Simulation summary

According to HISS+SOC, Pd₂CuSn₂ [P3̄m1, no. 164] has an atomic volume of 18.3 Å³ per atom. At the DFT-PBEsol level, InGe₂ [C2/m, no. 12] shows a ΔE_f of 0.18 eV/atom. According to HSE06+D3(BJ), alpha-bismuth telluride (remark: doubtful: it includes the strain energy of another functional's geometry) has a ΔE_f of -0.24 eV/atom. Measurements on it find a formation enthalpy of -78.7 kJ/mol (hexagonal, 298 K). According to DFT-PBEsol, TlCu₃O₂ [P2, no. 3] (under an applied pressure of 5 GPa) has a lowest zone-center optical phonon frequency (negative if imaginary) of 17.34 cm^-1. At the DFT-r2SCAN level, MgScRh4 [F-43m] shows a density of states N(E) averaged over approximately E_F ± 0.2 eV of 0.706 states/eV per atom, an intraband plasma frequency ω_p (isotropic average) of 4.731 eV and an orientationally averaged ρλ figure of merit of 10.96 10⁻¹⁶ Ω m². According to DFT-r2SCAN, SrPt₂Zn₃ [P6/mmm, no. 191] (sheared by +2.25% between the [112̄0] and [11̄00] axes) has a lowest zone-center optical phonon frequency (negative if imaginary) of 80.08 cm^-1. According to DFT-PBEsol, ordered Sn₀.₃Si₀.₇ [I4̄m2, no. 119] (-1.5% uniaxial strain parallel to [110]) (remark: doubtful: the average over energy may be far from the value at the Fermi level itself, and can even change the other way) has a density of states N(E) averaged over approximately E_F ± 0.2 eV of 0.159 states/eV per atom. According to SevenNet-0 (machine-learned potential), AgPS [Pnma, no. 62] has a ΔE_f of -0.12 eV/atom. According to DFT-r2SCAN, calcium magnesium oxide [P4/nmm, no. 129] has an atomic volume of 12.6 Å³ per atom. According to rVV10, HfSe2 [R-3m] has a lowest zone-center optical phonon frequency (negative if imaginary) of 83.48 cm^-1. According to DFT-HSE06, ZnAlSbTe [R3m, no. 160] (+1% uniaxial strain parallel to [11̄00]) has a calculated bandgap of 1.97 eV. According to PET-OMAD-S (machine-learned potential), V₄ZnGeC₂ [P6̄m2, no. 187] has a B_0 of 166 GPa. At the DFT-HSE06 level, Ba₃NAs [P6₃/mmc, no. 194] shows an atomic volume of 30.6 Å³ per atom. According to MACE-MPA-0 (machine-learned potential), Ni₆Ga₄MgAl [I4/mmm, no. 139] has an elastic stiffness coefficient c44 of 81.78 GPa, a Poisson's ratio (Hill) of 0.365, a longitudinal wave velocity of the polycrystalline aggregate of 5.168 km/s, a polycrystalline transverse sound velocity of 2.384 km/s and an elastic-constant Debye temperature T_D of 343.5 K. At the vdW-DF2 level, SnZnSe₂ [R3m, no. 160] (under an applied pressure of 4 GPa) shows an atomic volume of 27.7 Å³ per atom. At the DFT-HSE06 level, Rh7Al [Fm-3m] shows a ΔE_f of -0.34 eV/atom. At the MACE-MPA-0 (machine-learned potential) level, MnRh2Al3 [P4/mmm] (+3% biaxial strain in the (110) plane, other dimensions held) shows a lowest zone-center optical phonon frequency (negative if imaginary) of 79.65 cm^-1. At the DFT-r2SCAN level, CrW₃Cu₄Al₄ [I4mm, no. 107] shows a ρ of 9.733 g/cm³, a mean NN distance of 2.550 Å, a unit cell dimension a of 4.406 Å, a cell length c of 16.97 Å, a mean interatomic distance between chromium and its 14 nearest neighbouring atoms of 2.815 Å and a mean interatomic distance between tungsten and its 14 nearest neighbouring atoms of 2.819 Å. At the r2SCAN+SOC level, V₃AuCu [I4mm, no. 107] shows a density of states N(E) averaged over approximately E_F ± 0.2 eV of 0.771 states/eV per atom. At the DFT-r2SCAN level, ordered Ga₀.₅Al₀.₅N [Cm, no. 8] (+1.5% uniaxial strain parallel to [100]) shows a longest center-to-vertex distance in the N coordination polyhedron of 1.962 Å and a mean lateral strain ε_lat of -0.358 %. At the DFT-PBEsol level, TiNb₂ [Cmcm, no. 63] (remark: without LO-TO splitting) shows a highest phonon wavenumber at q = 0 (without LO–TO splitting) of 217 cm^-1. At the HISS level, Au₄Si [Im3̄m, no. 229] shows a density of states N(E) averaged over approximately E_F ± 0.2 eV of 0.225 states/eV per atom. According to PBEsol+D3(BJ), cadmium sulfide [P4₂/mnm, no. 136] (remark: doubtful) has an average high-frequency dielectric constant of 5.992 and a static refractive index n(0) averaged over directions of 2.448. In experiments on CdS (P63mc), the electronic permittivity is 5.26 and the refractive index is 2.32. At the LDA (VWN) level, rhombohedral perovskite LaCuO₃ shows a density of states N(E) averaged over approximately E_F ± 0.4 eV of 0.267 states/eV per atom.